monoclinic NiSb4Ti4 in C2/m was studied in r2SCAN, where its density equals 6.75 g/cc, its cohesive energy per atom equals 4.26 eV per atom and its total DOS at the Fermi energy equals 0.62 per eV per atom.
trigonal Fr2MnO6Te in P-3m1 was studied in r2SCAN+U, where its density equals 6.15 g/cc and its decomposition energy (negative if stable) equals 21 meV/atom.
Within r2SCAN+U, alpha-CoI2 is found to have a density of 5.19 g/cc and a decomposition energy (negative if stable) of -276 meV/atom. Measurements on it find a density of 5.68 g/cm³ (α).
Within r2SCAN, hexagonal AlAuY in P-6m2 is found to have a density of 8.19 g/cc, a cohesive energy per atom of 4.56 eV per atom and a total DOS at the Fermi energy of 0.346 per eV per atom.
WPt in P4/mmm was studied in r2SCAN, where its density equals 20.58 g/cc, its decomposition energy (negative if stable) equals 97 meV/atom, its cohesive energy per atom equals 6.99 eV per atom and its total DOS at the Fermi energy equals 0.70 per eV per atom.
orthorhombic B2IrOsTa3 in Amm2 was studied in PBE, where its density equals 16.96 g/cc, its decomposition energy (negative if stable) equals 69 meV/atom, its cohesive energy per atom equals 8.11 eV per atom and its total DOS at the Fermi energy equals 0.52 per eV per atom.
Within r2SCAN, hexagonal CoNiSn in P63/mmc is found to have a density of 9.47 g/cc, a decomposition energy (negative if stable) of 159 meV/atom, a cohesive energy per atom of 4.20 eV per atom and a total DOS at the Fermi energy of 0.29 per eV per atom.
Within r2SCAN+U, orthorhombic CuKMn2O6 in Cmcm is found to have a density of 3.73 g/cc and a decomposition energy (negative if stable) of -50 meV/atom.
Within PBE, CaYAs in Pnma (no spin) is found to have a density of 4.13 g/cc, a cohesive energy per atom of 3.87 eV per atom and a total DOS at the Fermi energy of 1.27 per eV per atom.
Within r2SCAN, orthorhombic CdLi2O4Si in Pmn21 is found to have a density of 4.15 g/cc, a decomposition energy (negative if stable) of -26 meV/atom and a cohesive energy per atom of 4.92 eV per atom.
YPd2Al3 in P6/mmm was studied in PBE, where its density equals 5.97 g/cc, its cohesive energy per atom equals 4.51 eV per atom and its total DOS at the Fermi energy equals 0.41 per eV per atom.
monoclinic O2Se in Pm was studied in r2SCAN+rVV10, where its density equals 3.70 g/cc and its cohesive energy per atom equals 3.51 eV per atom. Experiment gives O2Se (downeyite, P42/mbc) a density of 4.161 g/cm³ (X-ray).
triclinic FeMn2MoO6 in P1 was studied in r2SCAN+U, where its density equals 5.32 g/cc.
Within r2SCAN, Zr5BSb3 in P63/mcm is found to have a density of 7.64 g/cc, a decomposition energy (negative if stable) of -13 meV/atom, a cohesive energy per atom of 5.59 eV per atom and a total DOS at the Fermi energy of 0.31 per eV per atom.
Within r2SCAN, δ-NbNi3 is found to have a density of 9.28 g/cc, a decomposition energy (negative if stable) of -79 meV/atom, a cohesive energy per atom of 5.38 eV per atom and a total DOS at the Fermi energy of 0.63 per eV per atom.
Within r2SCAN, tetragonal AsBaGeMn2 in I4mm is found to have a density of 5.75 g/cc, a decomposition energy (negative if stable) of 36 meV/atom, a cohesive energy per atom of 3.75 eV per atom and a total DOS at the Fermi energy of 0.18 per eV per atom.
Within r2SCAN, hexagonal AgNiO2 in P63/mmc is found to have a density of 7.29 g/cc, a decomposition energy (negative if stable) of -62 meV/atom, a cohesive energy per atom of 4.11 eV per atom and a total DOS at the Fermi energy of 0.38 per eV per atom.
hexagonal Fe2O4Sr in P6322 was studied in r2SCAN+U, where its density equals 4.10 g/cc.
Within r2SCAN, cubic Ag2InLu in Fm-3m is found to have a density of 10.40 g/cc, a decomposition energy (negative if stable) of -24 meV/atom, a cohesive energy per atom of 3.47 eV per atom and a total DOS at the Fermi energy of 0.33 per eV per atom.
Within PBE, Th2AsI2 in R-3m is found to have a density of 7.08 g/cc, a decomposition energy (negative if stable) of -48 meV/atom, a cohesive energy per atom of 4.89 eV per atom and a total DOS at the Fermi energy of 0.62 per eV per atom.
PbBi2Se4 in R-3m was studied in r2SCAN, where its density equals 7.44 g/cc and its cohesive energy per atom equals 3.00 eV per atom.
Within rev-vdW-DF2, rhombohedral OSn in R3c is found to have a density of 5.35 g/cc. In the lab, OSn (tetragonal, P4/nmm) shows a density of 6.45 g/cm³ (298 K).
Within r2SCAN+rVV10, orthorhombic As8K5Na3Pt4 in Pmm2 is found to have a density of 5.50 g/cc, a decomposition energy (negative if stable) of 24 meV/atom and a cohesive energy per atom of 3.43 eV per atom.
Ta3WB3 in Cmcm was studied in PBE, where its density equals 14.93 g/cc, its decomposition energy (negative if stable) equals 23 meV/atom, its cohesive energy per atom equals 8.06 eV per atom and its total DOS at the Fermi energy equals 0.24 per eV per atom.
half-Heusler CoSbTi was studied in PBE, where its density equals 7.42 g/cc and its cohesive energy per atom equals 4.99 eV per atom.
Within r2SCAN+D4, cubic Cl4Ge in I-43m is found to have a density of 2.06 g/cc and a decomposition energy (negative if stable) of 27 meV/atom.
rhombohedral CsF7W in R3m was studied in PBE, where its density equals 2.37 g/cc, its decomposition energy (negative if stable) equals 36 meV/atom and its cohesive energy per atom equals 4.68 eV per atom.
Within r2SCAN+rVV10, Sn2SiS4 in P21/c is found to have a density of 3.83 g/cc, a decomposition energy (negative if stable) of 6 meV/atom and a cohesive energy per atom of 4.06 eV per atom. In experiments on it, the density is 3.869 g/cm³ (monoclinic, X-ray density).
trirutile-type F6FeLiMg in P42nm was studied in r2SCAN+U, where its density equals 3.44 g/cc and its decomposition energy (negative if stable) equals -11 meV/atom.
Li2CuN in P6/mmm was studied in r2SCAN, where its density equals 3.54 g/cc, its cohesive energy per atom equals 3.29 eV per atom and its total DOS at the Fermi energy equals 0.04 per eV per atom.
cubic AsNa3 in Fm-3m was studied in r2SCAN, where its density equals 2.70 g/cc, its decomposition energy (negative if stable) equals 43 meV/atom and its cohesive energy per atom equals 2.03 eV per atom. Experiment gives AsNa3 (P63/mmc) a density of 2.37 g/cm³ (X-ray density).
Within r2SCAN, triclinic AgF6Zr in P-1 is found to have a density of 4.20 g/cc, a decomposition energy (negative if stable) of 70 meV/atom and a cohesive energy per atom of 4.69 eV per atom.